Compound, System, Functional, Remark, Result
amorphous form of In2O3, "O atom (neighbours In at 2.00 Å (which has 5 O), In at 2.07 Å (5 O), In at 2.12 Å (5 O)), no defects, quench #5, broadening = 1 eV, energy calibrated to expt. ZnO peak", r2SCAN with a full core hole, such values missed their lab check; a learned potential made the glass, photon energy at which the O K-edge absorption cross section first reaches 0.25 Mb 531.26 eV; center of gravity of the O K-edge absorption from 528 to 548 eV 538.39 eV; O K-edge NEXAFS peak position (1st of 4) 533.0 eV; O K-edge absorption peak energy (2nd of 4 peaks) 537.2 eV; energy of the 3rd of 4 peaks in the O K-edge XAS spectrum 540.1 eV; energy of the 4th of 4 peaks in the oxygen K-edge X-ray absorption spectrum 545.2 eV
amorphous form of Ga2O3, "O atom (neighbours Ga at 1.82 Å (which has 4 O), Ga at 1.87 Å (4 O), Ga at 2.11 Å (6 O)), no defects, quench #5, broadening = 1 eV, energy calibrated to expt. ZnO peak", r2SCAN with a full core hole, such values missed their lab check; a learned potential made the glass, photon energy at which the O K-edge absorption cross section first reaches 0.25 Mb 532.34 eV; center of gravity of the O K-edge absorption from 528 to 548 eV 538.69 eV; O K-edge NEXAFS peak position (1st of 2) 534.1 eV; O K-edge absorption peak energy (2nd of 2 peaks) 538.9 eV
amorphous In-Ga oxide (In:Ga = 1:2), "O atom (neighbours Ga at 1.83 Å (which has 4 O), Ga at 1.86 Å (4 O), Ga at 1.94 Å (3 O); 3.0 Å from the defect) at an O vacancy (charge 0; the missing O was bonded to 1 In and 2 Ga; nearest metals Ga at 1.6 Å, Ga at 1.7 Å, In at 2.2 Å, In at 3.3 Å and Ga at 3.5 Å), 1 eV broadening, energy scale calibrated to ZnO's measured peak", LAK with a full core hole on r2SCAN geometries, such values missed their lab check; a learned potential made the glass, photon energy at which the O K-edge absorption cross section first reaches 0.25 Mb 532.73 eV; center of gravity of the O K-edge absorption from 528 to 548 eV 539.03 eV; O K-edge NEXAFS peak position (1st of 3) 536.8 eV; O K-edge absorption peak energy (2nd of 3 peaks) 539.6 eV; energy of the 3rd of 3 peaks in the O K-edge XAS spectrum 544.3 eV
a-GaZnO (Ga:Zn = 1:2), "O atom (neighbours Ga at 1.83 Å (which has 5 O), Zn at 1.88 Å (4 O), Zn at 1.94 Å (4 O)), no defects, quench #6, broadening = 1 eV, energy calibrated to expt. ZnO peak", r2SCAN with half a core hole, such values missed their lab check; a learned potential made the glass, photon energy at which the O K-edge absorption cross section first reaches 0.25 Mb 532.06 eV; center of gravity of the O K-edge absorption from 528 to 548 eV 539.18 eV; O K-edge NEXAFS peak position (1st of 3) 534.5 eV; O K-edge absorption peak energy (2nd of 3 peaks) 538.3 eV; energy of the 3rd of 3 peaks in the O K-edge XAS spectrum 544.5 eV